Relaxed structures from a DFT study of Ir on B's site in Al7BN8 (Cm)

They can include metastable forms and reference structures, such as a clean host or a free molecule. Learned potentials proposed many of the starting structures, and made any amorphous part.

A periodic cell (Al42B5IrN48, charge -2, atomic moments summing to 1.7 μB), relaxed in r2SCAN with forces of up to 0.18 eV/Å left:
96
Lattice="9.7657 0 0.0055 4.8829 -9.1373 0.0027 -0.0177 0 -10.5579" pbc="T T T"
Al 4.986 0 -10.553
Al 4.984 -6.072 -10.547
N 12.88 -6.083 -10.538
N 7.997 -3.054 -10.54
Al 9.868 -3.065 -10.544
N 5.47 -7.62 -9.666
Al 7.355 -7.602 -9.709
N 10.396 -7.597 -9.683
Al 12.247 -7.583 -9.665
Al 7.364 -1.554 -9.667
Al 2.474 -1.537 -9.711
N 5.513 -1.54 -9.686
N 10.354 -1.517 -9.663
Al 2.471 -4.604 -9.63
N 10.351 -4.603 -9.628
N 5.468 -4.534 -9.631
Al 7.354 -4.535 -9.628
N 8.04 -7.386 -8.052
N 3.158 -1.755 -8.054
Al 4.875 -7.57 -7.895
Al 9.857 -7.598 -7.889
Al 4.918 -4.57 -7.852
Al 9.757 -1.567 -7.891
Al 4.974 -1.54 -7.892
N 12.734 -7.454 -7.824
N 3.008 -4.746 -7.789
Al 9.801 -4.568 -7.849
N 7.891 -4.394 -7.786
N 7.85 -1.686 -7.827
N 0.349 0.001 -7.095
N 5.522 -6.086 -7.008
Al 7.371 -6.072 -6.997
N 10.583 -6.078 -7.007
B 12.2 -6.09 -7.022
Al 2.488 -3.069 -7
N 5.7 -3.059 -7.009
B 7.317 -3.05 -7.023
N 10.405 -3.05 -7.005
N 5.544 0 -6.995
Al 7.434 -0.002 -6.98
Ir 2.561 0.001 -6.603
N 12.754 -6.099 -5.398
N 7.871 -3.039 -5.402
Al 4.872 -6.098 -5.291
Al 9.889 -6.092 -5.263
Al 5.006 -3.046 -5.264
Al 9.755 -3.04 -5.288
Al 0.126 0.001 -5.287
N 8.009 -6.073 -5.246
N 3.127 -3.065 -5.25
Al 4.958 0 -5.201
N 7.979 0 -5.212
N 3.195 0 -4.648
Al 12.281 -7.634 -4.351
Al 2.493 -4.564 -4.384
N 5.496 -4.599 -4.368
Al 7.375 -4.574 -4.38
N 10.38 -4.539 -4.366
Al 7.398 -1.505 -4.354
N 5.46 -7.575 -4.334
N 10.428 -7.589 -4.336
Al 7.346 -7.519 -4.276
Al 2.464 -1.619 -4.278
N 10.345 -1.561 -4.332
N 5.545 -1.548 -4.338
Al 4.941 -7.621 -2.563
Al 9.819 -7.587 -2.587
Al 4.947 -4.562 -2.593
Al 9.829 -4.574 -2.591
Al 4.936 -1.55 -2.588
Al 9.826 -1.516 -2.561
N 12.799 -7.747 -2.495
N 7.919 -4.655 -2.546
N 3.036 -4.483 -2.549
N 3.019 -1.739 -2.453
N 7.918 -1.392 -2.497
N 7.902 -7.4 -2.45
N 10.569 -9.136 -1.754
N 5.691 -6.075 -1.739
B 7.346 -6.077 -1.7
N 10.418 -6.079 -1.715
Al 12.257 -6.095 -1.701
B 2.463 -3.063 -1.703
N 5.535 -3.058 -1.716
N 10.574 -3.061 -1.735
Al 7.373 -3.044 -1.703
N 0.666 0.001 -1.727
Al 2.51 -0.001 -1.744
B 7.338 -0.002 -1.727
N 7.852 -6.043 -0.162
N 2.969 -3.096 -0.165
N 7.879 -0.001 -0.13
Al 9.749 -6.097 0.002
Al 4.865 -3.04 0.001
Al 0.009 0 -0.002
N 3.124 0 -0.003

A periodic cell (Al105B14IrN120, atomic moments summing to 1.6 μB), relaxed in r2SCAN:
240
Lattice="9.7746 -9.1373 5.2844 -9.7746 -9.1373 -5.2844 4.8652 -9.1373 -10.5552" pbc="T T T"
N -1.734 -20.106 -13.309
N -1.734 -16.444 -13.31
Al -4.85 -16.71 -13.151
Al 0.044 -22.882 -13.129
Al 0.044 -13.667 -13.128
N 0.832 -21.362 -12.273
Ir -2.143 -18.274 -12.341
N 0.44 -18.275 -12.279
N -4.247 -15.212 -12.271
N 0.832 -15.188 -12.273
Al -2.413 -15.098 -12.255
N 2.974 -21.332 -10.672
N 2.973 -15.218 -10.672
N -1.919 -12.171 -10.672
Al 4.866 -21.326 -10.551
Al -4.911 -15.226 -10.556
Al 4.866 -15.224 -10.551
Al 4.865 -9.137 -10.55
N 3.116 -24.366 -10.531
Al 0.11 -21.328 -10.525
N 3.071 -18.275 -10.545
N -1.77 -15.224 -10.526
Al 0.11 -15.22 -10.525
Al -0.022 -12.174 -10.55
N 3.116 -12.182 -10.531
Al 0.002 -18.274 -10.436
N -1.839 -18.275 -10.22
N 5.483 -25.906 -9.642
Al 2.476 -22.88 -9.638
N 5.486 -22.821 -9.632
N 0.626 -19.804 -9.612
Al 2.492 -19.783 -9.633
N 5.463 -19.818 -9.634
Al 2.492 -16.767 -9.633
N -4.3 -16.713 -9.62
N 0.626 -16.745 -9.612
N 5.463 -16.732 -9.634
N -4.281 -13.73 -9.641
Al -2.4 -13.72 -9.633
N 0.597 -13.672 -9.631
Al 2.477 -13.669 -9.638
N 5.486 -13.729 -9.632
N 0.599 -10.68 -9.633
Al 2.476 -10.692 -9.645
N 5.483 -10.643 -9.641
Al -2.424 -16.662 -9.54
Al 4.935 -22.841 -7.856
Al -4.822 -13.699 -7.864
Al 0.062 -13.712 -7.851
Al 4.935 -13.708 -7.856
Al -4.819 -10.671 -7.867
Al 4.925 -10.702 -7.867
Al 0.066 -10.647 -7.856
N 3.023 -22.966 -7.799
N 7.902 -22.62 -7.785
N 7.905 -19.9 -7.798
Al 0.06 -19.824 -7.837
Al 4.94 -19.781 -7.849
Al 9.821 -19.799 -7.849
N 3.026 -19.671 -7.792
N 3.026 -16.878 -7.792
Al 4.939 -16.769 -7.849
Al 9.821 -16.75 -7.849
Al 0.06 -16.726 -7.837
N 7.905 -16.649 -7.798
N 7.902 -13.929 -7.785
N -1.851 -13.823 -7.793
N 3.023 -13.584 -7.798
N -6.735 -10.786 -7.815
N 3.016 -10.798 -7.801
N -1.851 -10.533 -7.801
N 3.016 -7.477 -7.802
N -1.861 -16.579 -7.724
N 0.651 -21.331 -6.979
Al 2.49 -21.322 -6.976
N 5.687 -21.309 -7.013
B 7.333 -21.295 -7.014
N 10.418 -21.304 -6.981
N 0.802 -18.275 -7.011
B 2.44 -18.275 -6.994
N 5.529 -18.275 -6.986
Al 7.367 -18.275 -6.97
N 10.582 -18.274 -7.004
B 7.333 -15.254 -7.013
N -4.078 -15.225 -7.005
B -2.434 -15.233 -6.966
N 0.651 -15.218 -6.978
Al 2.49 -15.228 -6.975
N 5.687 -15.24 -7.013
N 10.418 -15.245 -6.981
Al 7.361 -12.314 -6.97
B -7.315 -12.21 -7.015
N -4.229 -12.185 -7.01
Al -2.39 -12.181 -6.984
N 0.811 -12.18 -7.011
B 2.437 -12.178 -6.997
N 5.527 -12.201 -6.987
N -4.065 -9.137 -7.028
B -2.43 -9.137 -7.012
N 0.664 -9.138 -6.997
Al 2.505 -9.138 -6.98
N 5.539 -9.137 -7.008
N -6.792 -12.218 -5.476
N 2.967 -18.274 -5.401
N 12.74 -18.274 -5.386
N -1.917 -15.217 -5.37
N 7.856 -15.241 -5.388
N 2.964 -12.178 -5.399
N -1.885 -9.137 -5.419
N 2.964 -6.096 -5.399
N 3.131 -21.323 -5.254
Al 5.008 -21.317 -5.255
Al 4.868 -18.274 -5.272
Al -0.017 -15.225 -5.266
N 3.131 -15.226 -5.254
Al 5.008 -15.231 -5.254
Al 9.752 -15.238 -5.266
Al -4.892 -12.186 -5.299
N -1.748 -12.189 -5.258
Al 0.124 -12.187 -5.255
Al 4.864 -12.186 -5.272
N -6.631 -9.138 -5.262
Al -4.746 -9.138 -5.271
Al 0.004 -9.137 -5.284
Al 0.124 -6.088 -5.255
Al 0.119 -18.275 -5.248
N 8.012 -18.275 -5.248
Al 9.886 -18.274 -5.25
N 8.004 -12.188 -5.242
N 3.108 -9.137 -5.241
Al 4.985 -9.137 -5.215
Al -7.282 -10.687 -4.459
Al -7.282 -7.587 -4.461
N 0.608 -19.824 -4.356
Al 2.489 -19.831 -4.368
N 5.492 -19.77 -4.357
Al 7.372 -19.762 -4.359
Al -2.397 -16.781 -4.355
N 5.492 -16.779 -4.357
Al 7.372 -16.787 -4.359
N 0.608 -16.725 -4.356
Al 2.489 -16.718 -4.368
Al 12.25 -16.72 -4.36
N -4.291 -13.676 -4.352
Al -2.403 -13.665 -4.357
N 0.609 -13.73 -4.355
Al 2.487 -13.735 -4.371
N 5.493 -13.681 -4.356
N -4.228 -10.688 -4.405
Al -2.366 -10.684 -4.394
Al 2.477 -10.629 -4.356
N -4.229 -7.588 -4.405
Al -2.366 -7.59 -4.394
Al 2.476 -7.645 -4.356
N 0.609 -4.545 -4.354
Al 2.487 -4.539 -4.371
N 10.374 -16.731 -4.349
Al 7.374 -13.692 -4.349
N 10.371 -13.74 -4.347
N 5.474 -10.698 -4.335
Al 7.35 -10.749 -4.254
N 0.593 -10.636 -4.35
N 0.593 -7.639 -4.349
Al 0.075 -16.763 -2.577
Al 9.841 -16.766 -2.571
Al 4.955 -16.74 -2.582
Al 0.069 -13.692 -2.581
Al 4.953 -13.712 -2.579
Al 9.836 -13.7 -2.567
Al -4.747 -10.76 -2.642
Al 0.045 -10.664 -2.572
Al 4.936 -10.65 -2.558
Al 0.045 -7.611 -2.572
Al 4.937 -7.623 -2.558
Al -4.748 -7.515 -2.643
Al 0.068 -4.583 -2.581
N -1.843 -16.879 -2.515
N 7.924 -16.879 -2.517
N 3.039 -16.626 -2.531
N 3.033 -13.812 -2.536
N -1.847 -13.582 -2.515
N 7.923 -13.589 -2.509
N -1.89 -10.768 -2.521
N 3.023 -10.529 -2.514
N 3.024 -7.745 -2.514
N -1.89 -7.507 -2.521
N -1.847 -4.693 -2.515
N 3.033 -4.462 -2.536
N 7.914 -10.832 -2.439
N 0.664 -18.275 -1.711
Al 2.507 -18.275 -1.716
Al -2.383 -15.235 -1.701
N 0.816 -15.221 -1.743
B 2.459 -15.202 -1.731
N 5.545 -15.226 -1.725
Al 7.385 -15.23 -1.699
N 10.585 -15.232 -1.726
B 12.212 -15.234 -1.713
B -2.432 -12.219 -1.7
N 0.645 -12.177 -1.717
Al 2.488 -12.176 -1.704
N 5.696 -12.185 -1.72
B 7.34 -12.178 -1.682
Al -2.458 -9.137 -1.706
N 0.804 -9.138 -1.732
B 2.443 -9.137 -1.713
N 5.538 -9.136 -1.707
Al 7.379 -9.137 -1.68
B -2.432 -6.056 -1.7
N 0.645 -6.098 -1.716
Al 2.488 -6.098 -1.704
N 0.816 -3.053 -1.743
Al -2.383 -3.039 -1.701
N 2.982 -15.194 -0.192
N 7.857 -12.194 -0.086
N 2.973 -9.137 -0.12
Al 0.124 -15.222 0.015
Al 4.883 -15.227 -0.015
N 8.026 -15.223 0.026
N 3.126 -12.173 0.023
Al 5.004 -12.181 0.031
Al 9.758 -12.188 0.019
Al 0.101 -9.138 0.016
Al 4.875 -9.137 0.01
N 8.016 -9.137 0.045
N 3.126 -6.102 0.023
Al 5.004 -6.094 0.031
Al 0.125 -3.053 0.015
Al 2.5 -13.667 0.911
N 5.483 -13.736 0.932
Al 7.371 -13.747 0.928
Al 2.485 -10.684 0.915
N 5.496 -10.634 0.93
Al 7.378 -10.63 0.929
Al 2.484 -7.59 0.915
N 5.496 -7.64 0.929
Al 2.5 -4.608 0.911
Al 9.849 -10.649 2.708
N 7.932 -10.532 2.769
B 7.347 -9.137 3.569

A periodic cell (Al105B14IrN120, charge +2), relaxed in r2SCAN with forces of up to 0.14 eV/Å left:
240
Lattice="9.7746 -9.1373 5.2844 -9.7746 -9.1373 -5.2844 4.8652 -9.1373 -10.5552" pbc="T T T"
N -1.742 -19.941 -13.226
Al -4.878 -16.696 -13.157
N -1.742 -16.608 -13.226
Al 0.059 -22.888 -13.134
Al 0.059 -13.661 -13.133
N 0.821 -21.364 -12.267
Ir -2.149 -18.275 -12.304
N 0.485 -18.275 -12.266
N -4.246 -15.223 -12.27
N 0.821 -15.185 -12.267
Al -2.425 -15.088 -12.238
N 2.967 -21.332 -10.667
N 2.967 -15.217 -10.666
N -1.922 -12.178 -10.679
Al -4.922 -15.226 -10.55
N 3.115 -24.37 -10.523
Al 0.119 -21.337 -10.515
Al 4.863 -21.324 -10.545
N 3.074 -18.275 -10.528
N -1.769 -15.235 -10.53
Al 0.119 -15.212 -10.515
Al 4.863 -15.225 -10.545
Al -0.023 -12.172 -10.549
N 3.115 -12.178 -10.523
N -1.832 -18.274 -10.379
Al 0.085 -18.274 -10.438
N 5.485 -25.909 -9.63
Al 2.473 -22.885 -9.632
N 5.485 -22.821 -9.626
N 0.625 -19.805 -9.604
Al 2.505 -19.787 -9.617
N 5.462 -19.82 -9.628
Al 2.505 -16.762 -9.617
N -4.296 -16.722 -9.62
N 0.625 -16.744 -9.604
N 5.462 -16.729 -9.627
N -4.28 -13.738 -9.639
Al -2.401 -13.717 -9.63
N 0.591 -13.668 -9.623
Al 2.473 -13.664 -9.632
N 5.485 -13.728 -9.626
N 0.59 -10.681 -9.628
Al 2.462 -10.689 -9.644
N 5.485 -10.64 -9.63
Al -2.438 -16.638 -9.528
Al 4.931 -22.84 -7.853
Al -4.824 -13.7 -7.861
Al 4.931 -13.709 -7.853
Al -4.817 -10.675 -7.866
Al 4.897 -10.715 -7.873
Al 0.055 -10.647 -7.852
N 3.023 -22.972 -7.79
N 7.918 -22.666 -7.802
N 7.903 -19.914 -7.794
Al 0.074 -19.819 -7.822
Al 4.943 -19.783 -7.842
Al 9.823 -19.8 -7.846
N 3.029 -19.675 -7.781
N 3.029 -16.875 -7.781
Al 4.943 -16.767 -7.842
Al 9.824 -16.75 -7.846
Al 0.075 -16.732 -7.822
N 7.904 -16.636 -7.794
N 7.918 -13.884 -7.802
N -1.856 -13.835 -7.792
Al 0.062 -13.713 -7.843
N 3.023 -13.578 -7.79
N -6.736 -10.792 -7.8
N 3.011 -10.787 -7.796
N -1.859 -10.534 -7.799
N 3.011 -7.488 -7.796
N -1.846 -16.614 -7.748
N 0.652 -21.332 -6.974
Al 2.491 -21.325 -6.966
N 5.695 -21.317 -7.007
B 7.323 -21.287 -6.992
N 10.418 -21.304 -6.977
N 0.813 -18.275 -7.002
B 2.446 -18.275 -6.98
N 5.53 -18.275 -6.983
Al 7.367 -18.275 -6.971
N 10.579 -18.275 -7
B 7.323 -15.262 -6.992
N -4.073 -15.229 -7.007
B -2.441 -15.219 -6.965
N 0.652 -15.219 -6.974
Al 2.491 -15.226 -6.966
N 5.695 -15.233 -7.007
N 10.418 -15.245 -6.978
Al 7.35 -12.324 -6.954
B -7.321 -12.202 -7.023
N -4.23 -12.189 -7.007
Al -2.391 -12.183 -6.984
N 0.808 -12.179 -7.006
B 2.429 -12.185 -6.988
N 5.529 -12.189 -6.985
N -4.072 -9.137 -7.027
B -2.44 -9.137 -7.01
N 0.645 -9.137 -6.989
Al 2.477 -9.137 -6.976
N 5.58 -9.137 -6.993
N 2.97 -18.275 -5.389
N 12.736 -18.275 -5.381
N -1.915 -15.226 -5.382
N 7.852 -15.234 -5.394
N -6.781 -12.217 -5.435
N 2.96 -12.175 -5.394
N -1.906 -9.137 -5.41
N 2.96 -6.099 -5.393
Al 4.869 -18.275 -5.269
Al 14.626 -18.274 -5.268
Al -0.014 -15.227 -5.261
Al 9.751 -15.24 -5.265
Al -4.88 -12.199 -5.297
N -1.754 -12.195 -5.259
Al 0.119 -12.189 -5.252
Al 4.853 -12.186 -5.265
N -6.633 -9.137 -5.251
Al -4.742 -9.138 -5.275
Al -0.013 -9.137 -5.277
Al 0.119 -6.086 -5.252
N 3.131 -21.326 -5.245
Al 5.005 -21.32 -5.248
Al 0.122 -18.275 -5.24
N 8.007 -18.275 -5.249
Al 9.88 -18.274 -5.247
N 3.131 -15.223 -5.245
Al 5.005 -15.229 -5.248
N 8.006 -12.177 -5.245
N 3.097 -9.137 -5.241
Al 4.95 -9.137 -5.19
Al -7.3 -10.684 -4.493
Al -7.3 -7.59 -4.493
Al 2.489 -19.833 -4.363
N 5.49 -19.772 -4.355
Al 7.368 -19.76 -4.358
Al -2.397 -16.785 -4.351
N 5.49 -16.777 -4.355
Al 7.368 -16.789 -4.358
Al 2.49 -16.717 -4.363
Al 12.236 -16.723 -4.36
N -4.279 -13.682 -4.353
Al -2.394 -13.675 -4.357
Al 2.482 -13.736 -4.363
N 5.495 -13.674 -4.355
N -4.244 -10.69 -4.396
Al -2.365 -10.692 -4.396
Al 2.46 -10.632 -4.351
N -4.244 -7.585 -4.396
Al -2.366 -7.582 -4.396
Al 2.46 -7.642 -4.351
Al 2.481 -4.538 -4.363
N 0.609 -19.825 -4.348
N 0.609 -16.725 -4.348
N 10.365 -16.731 -4.344
N 0.605 -13.73 -4.348
Al 7.374 -13.695 -4.346
N 10.366 -13.743 -4.339
N 5.479 -10.689 -4.335
N 0.58 -10.636 -4.345
N 0.58 -7.638 -4.345
N 0.604 -4.545 -4.348
Al 7.337 -10.774 -4.244
Al 0.072 -16.764 -2.572
Al 9.83 -16.765 -2.567
Al 4.957 -16.736 -2.581
Al 0.07 -13.694 -2.574
Al 4.95 -13.711 -2.577
Al 9.836 -13.699 -2.558
Al -4.672 -10.745 -2.625
Al 0.047 -10.668 -2.567
Al 0.047 -7.606 -2.567
Al -4.672 -7.53 -2.625
Al 0.069 -4.58 -2.574
N -1.843 -16.88 -2.51
N 7.915 -16.877 -2.515
N 3.038 -16.62 -2.516
N 3.032 -13.82 -2.524
N -1.846 -13.583 -2.51
N 7.919 -13.576 -2.507
N -1.899 -10.779 -2.514
N 7.928 -10.797 -2.464
Al 4.929 -10.65 -2.549
N 3.019 -10.53 -2.515
N 3.019 -7.744 -2.515
Al 4.929 -7.624 -2.549
N -1.899 -7.495 -2.515
N -1.846 -4.691 -2.51
N 3.032 -4.454 -2.524
N 0.666 -18.275 -1.702
Al 2.506 -18.274 -1.72
Al -2.383 -15.238 -1.696
N 0.823 -15.225 -1.732
B 2.453 -15.21 -1.739
N 5.544 -15.222 -1.723
Al 7.383 -15.228 -1.7
N 10.582 -15.233 -1.722
B 12.204 -15.227 -1.704
B -2.422 -12.219 -1.697
N 0.643 -12.178 -1.71
Al 2.485 -12.177 -1.7
N 5.701 -12.182 -1.722
B 7.333 -12.193 -1.68
Al -2.414 -9.137 -1.695
N 0.796 -9.137 -1.727
B 2.434 -9.137 -1.709
N 5.536 -9.137 -1.704
Al 7.377 -9.137 -1.666
B -2.422 -6.056 -1.697
N 0.643 -6.097 -1.71
Al 2.485 -6.097 -1.7
Al -2.383 -3.036 -1.696
N 0.823 -3.049 -1.732
N 2.994 -15.195 -0.151
N 7.859 -12.185 -0.097
N 2.969 -9.137 -0.118
Al 0.117 -15.217 0.018
Al 4.895 -15.212 -0.013
N 8.02 -15.217 0.026
N 3.13 -12.17 0.022
Al 5.008 -12.177 0.033
Al 9.76 -12.185 0.024
Al 0.111 -9.137 0.028
Al 4.872 -9.137 0.015
N 8.02 -9.137 0.048
N 3.13 -6.105 0.022
Al 5.008 -6.097 0.033
Al 0.117 -3.057 0.018
Al 2.498 -13.654 0.907
N 5.496 -13.73 0.932
Al 7.38 -13.736 0.928
Al 2.485 -10.684 0.917
N 5.495 -10.633 0.932
Al 7.377 -10.627 0.934
Al 2.485 -7.591 0.917
N 5.495 -7.642 0.932
Al 2.498 -4.621 0.907
Al 9.847 -10.648 2.712
N 7.931 -10.532 2.774
B 7.343 -9.137 3.57

A periodic cell (Al105B14IrN120, charge -2, atomic moments summing to 1.7 μB), relaxed in r2SCAN:
240
Lattice="9.7746 -9.1373 5.2844 -9.7746 -9.1373 -5.2844 4.8652 -9.1373 -10.5552" pbc="T T T"
N -1.664 -20.188 -13.327
N -1.664 -16.363 -13.327
Al -4.886 -16.708 -13.171
Al 0.039 -22.849 -13.127
Al 0.038 -13.7 -13.127
Ir -2.401 -18.276 -12.633
N 0.861 -21.347 -12.274
N 0.596 -18.275 -12.261
N -4.249 -15.216 -12.282
N 0.861 -15.202 -12.274
Al -2.406 -15.114 -12.252
N 2.995 -21.325 -10.673
N 2.994 -15.225 -10.673
N -1.919 -12.172 -10.672
Al -4.909 -15.232 -10.566
Al -0.023 -12.184 -10.559
N 3.113 -24.352 -10.547
Al 0.114 -21.316 -10.535
Al -0.031 -18.274 -10.484
N 3.123 -18.274 -10.534
N -1.769 -15.219 -10.519
Al 0.114 -15.234 -10.536
N 3.113 -12.197 -10.547
N -1.802 -18.274 -10.114
N 5.444 -25.898 -9.665
Al 2.471 -10.708 -9.657
N 5.443 -10.651 -9.666
Al 2.48 -22.868 -9.649
N 5.492 -22.823 -9.636
N 0.643 -19.801 -9.625
Al 2.497 -19.774 -9.645
N 5.484 -19.821 -9.633
Al 2.497 -16.775 -9.645
N -4.306 -16.713 -9.622
Al -2.416 -16.687 -9.555
N 0.643 -16.748 -9.625
N 5.484 -16.728 -9.633
N -4.284 -13.729 -9.643
Al -2.401 -13.724 -9.634
N 0.599 -13.679 -9.639
Al 2.48 -13.681 -9.649
N 5.492 -13.727 -9.636
N 0.593 -10.686 -9.648
Al 4.937 -22.845 -7.862
Al 0.048 -19.819 -7.865
Al 4.942 -19.782 -7.854
Al 9.823 -19.806 -7.853
Al 4.942 -16.768 -7.854
Al 0.047 -16.73 -7.866
Al 9.823 -16.743 -7.853
Al -4.819 -13.689 -7.861
Al 0.057 -13.717 -7.86
Al 4.937 -13.704 -7.862
Al -4.82 -10.665 -7.866
Al 4.889 -10.703 -7.887
Al 0.087 -10.644 -7.859
N 3.023 -22.951 -7.81
N 7.897 -22.613 -7.774
N 7.911 -19.898 -7.8
N 3.03 -19.668 -7.799
N 3.03 -16.881 -7.799
N 7.91 -16.652 -7.8
N 7.897 -13.937 -7.774
N -1.855 -13.812 -7.794
N 3.023 -13.598 -7.81
N -6.737 -10.782 -7.837
N 2.976 -10.847 -7.816
N -1.836 -10.531 -7.804
N 2.975 -7.428 -7.815
N -1.873 -16.548 -7.715
N 0.646 -21.323 -6.988
Al 2.485 -21.317 -6.987
N 5.686 -21.309 -7.017
B 7.335 -21.305 -7.016
N 10.415 -21.318 -6.994
N 0.798 -18.274 -7.024
B 2.441 -18.274 -7.008
N 5.532 -18.275 -6.989
Al 7.372 -18.275 -6.975
N 10.575 -18.274 -7.014
N -4.082 -15.217 -7.002
B -2.433 -15.232 -6.97
N 0.646 -15.226 -6.988
Al 2.485 -15.233 -6.987
N 5.686 -15.241 -7.018
B 7.335 -15.244 -7.017
N 10.416 -15.231 -6.994
Al 7.368 -12.299 -6.967
B -7.314 -12.189 -7.004
N -4.229 -12.175 -7
Al -2.388 -12.172 -6.981
N 0.8 -12.192 -7.016
B 2.427 -12.177 -7.021
N 5.526 -12.196 -6.998
N -4.044 -9.137 -7.034
B -2.413 -9.137 -7.014
N 0.7 -9.137 -7.004
Al 2.573 -9.137 -6.982
N 5.224 -9.137 -7.017
N -6.809 -12.178 -5.481
N 2.967 -18.274 -5.41
N 12.722 -18.274 -5.395
N -1.921 -15.207 -5.362
N 7.856 -15.24 -5.388
N 2.965 -12.18 -5.402
N -1.854 -9.137 -5.426
N 2.965 -6.093 -5.402
N 3.129 -21.319 -5.265
Al 5.008 -21.317 -5.259
Al 0.112 -18.274 -5.264
Al 4.869 -18.274 -5.275
N 8.011 -18.274 -5.252
Al 9.886 -18.274 -5.255
Al 14.625 -18.275 -5.273
Al -0.02 -15.222 -5.274
N 3.129 -15.229 -5.265
Al 5.008 -15.231 -5.259
Al 9.752 -15.228 -5.275
N -1.74 -12.186 -5.259
Al 0.129 -12.189 -5.259
Al 4.866 -12.179 -5.281
Al -4.911 -12.148 -5.281
N -6.598 -9.137 -5.327
Al -4.732 -9.138 -5.272
Al 0.035 -9.137 -5.291
Al 0.128 -6.085 -5.259
N 8.006 -12.193 -5.234
N 3.07 -9.137 -5.202
Al 4.955 -9.137 -5.215
N 0.6 -19.822 -4.368
Al 2.484 -19.829 -4.378
N 5.496 -19.77 -4.359
Al 7.379 -19.764 -4.358
Al -2.398 -16.778 -4.365
N 5.496 -16.778 -4.36
Al 7.379 -16.785 -4.358
N 0.6 -16.726 -4.367
Al 2.484 -16.719 -4.378
N 10.368 -16.725 -4.363
Al 12.245 -16.704 -4.372
N -4.298 -13.659 -4.353
Al -2.409 -13.651 -4.357
N 0.617 -13.732 -4.361
Al 2.496 -13.735 -4.376
N 5.49 -13.682 -4.359
N 10.374 -13.733 -4.354
N -4.195 -10.672 -4.396
Al -2.344 -10.677 -4.388
Al -7.299 -10.591 -4.376
Al -7.299 -7.683 -4.376
N -4.196 -7.603 -4.396
Al -2.345 -7.598 -4.388
N 0.617 -4.543 -4.361
Al 2.496 -4.538 -4.376
Al 7.373 -13.688 -4.35
N 5.469 -10.699 -4.337
Al 7.359 -10.724 -4.27
N 0.6 -10.644 -4.349
Al 2.477 -10.637 -4.349
N 0.6 -7.63 -4.349
Al 2.477 -7.636 -4.349
Al 0.07 -16.763 -2.585
Al 9.861 -16.767 -2.574
Al 4.954 -16.745 -2.581
N 3.037 -16.629 -2.553
Al 0.076 -13.693 -2.587
Al 4.956 -13.722 -2.577
Al 9.831 -13.694 -2.576
Al -4.734 -10.709 -2.619
Al 0.068 -10.669 -2.571
Al 4.946 -10.656 -2.562
Al -4.734 -7.566 -2.619
Al 0.068 -7.605 -2.572
Al 4.946 -7.617 -2.563
Al 0.077 -4.582 -2.588
N -1.85 -16.878 -2.523
N 7.938 -16.88 -2.519
N 3.041 -13.814 -2.541
N -1.835 -13.58 -2.525
N 7.92 -13.599 -2.51
N -1.843 -10.773 -2.522
N 3.032 -10.535 -2.504
N 3.032 -7.739 -2.504
N -1.843 -7.501 -2.522
N -1.835 -4.695 -2.525
N 3.041 -4.459 -2.541
N 7.902 -10.863 -2.43
N 0.814 -15.224 -1.757
N 0.814 -3.05 -1.757
N 0.656 -18.274 -1.723
Al 2.503 -18.274 -1.733
Al -2.384 -15.224 -1.713
B 2.461 -15.222 -1.719
N 5.545 -15.236 -1.715
Al 7.387 -15.239 -1.696
N 10.575 -15.22 -1.731
B 12.201 -15.234 -1.736
B -2.416 -12.204 -1.703
N 0.663 -12.183 -1.716
Al 2.503 -12.187 -1.7
N 5.693 -12.194 -1.717
B 7.341 -12.179 -1.685
Al -2.406 -9.137 -1.698
N 0.824 -9.137 -1.732
B 2.453 -9.137 -1.711
N 5.542 -9.137 -1.713
Al 7.386 -9.137 -1.713
B -2.416 -6.07 -1.703
N 0.663 -6.091 -1.716
Al 2.503 -6.086 -1.7
Al -2.384 -3.05 -1.713
N 2.965 -15.233 -0.196
N 7.854 -12.204 -0.077
N 2.983 -9.137 -0.115
Al 4.863 -15.264 0.004
Al 0.13 -15.22 0.002
N 8.034 -15.226 0.026
Al 0.016 -12.189 0.005
N 3.129 -12.191 0.03
Al 5.004 -12.198 0.033
Al 9.755 -12.189 0.01
Al 0.132 -9.137 0.022
Al 4.883 -9.137 0.003
N 8.008 -9.137 0.03
Al 0.016 -6.086 0.004
N 3.128 -6.083 0.03
Al 5.004 -6.076 0.033
Al 0.13 -3.055 0.001
N 5.477 -13.753 0.932
Al 7.366 -13.76 0.928
Al 2.508 -13.705 0.914
Al 2.5 -10.694 0.916
N 5.494 -10.639 0.923
Al 7.377 -10.633 0.92
Al 2.5 -7.581 0.916
N 5.494 -7.634 0.922
Al 2.508 -4.569 0.913
Al 9.845 -10.649 2.7
N 7.924 -10.534 2.762
B 7.34 -9.137 3.568
